First-principles data

FeSb₃ skutterudite, Sn_Sb center, 1-in-24 replacement by PBE => lattice constant a 9.188 Å, mean distance from the doped site to its 2 nearest neighbours 2.514 Å, change in volume per atom 0.300 %